First-principles data

Calculations on one impact of a neutral 25 eV Ar atom on (111) face of silicon with one chlorine atom bonded to each outermost atom (incident along the normal, on a line that passes 1.72 Å from Cl 2.1 Å above the top and 1.72 Å from Si at the top, slab at 0 K) with r2SCAN molecular dynamics (remark: one trajectory, not a mean) yield a max. Ar depth relative to the highest host atom (positive below, negative above) of -0.58 Å, a distance of closest approach between the projectile and any Cl atom of 2.03 Å, a distance of closest approach between the projectile and any Si atom of 1.68 Å, an energy of the most energetic Si recoil in the target of 5.96 eV and an energy of the most energetic Cl recoil in the target of 4.09 eV.
Calculations on one impact of a neutral 25 eV Ar atom on rearranged form of amorphous SiO2 with F (incident along the normal, aimed at a point 0.1 Å from the highest atom, which is F, on a line that passes 0.10 Å from F 0.8 Å above the top and 1.02 Å from Si 0.4 Å below the top, slab at 0 K) with r2SCAN molecular dynamics (remark: the slab is thin for this impact; one trajectory, not a mean; a learned potential made the glass) yield a max. Ar depth relative to the highest host atom (positive below, negative above) of 3.20 Å.